First-principles data

| Crystal | Space group | System | Functional | Result |
|---|---|---|---|---|
| α-magnesium hydride(100) slab | - | 20.1 Å thin film | DFT-LDA | electron affinity 3.20 eV |
| Bi3Sb3Se4Te5 | Cm | sheet, 1 layer | PBE+D3(BJ) | mean distance to the nearest neighbour 2.955 Å; height between the outermost atoms 7.312 Å; lattice constant a 4.192 Å; lattice constant b 21.78 Å |